DFT results

ordered Ga0.5In0.5AlO3 in P-3m1 by mBEEF => average electron effective mass 0.31 mₑ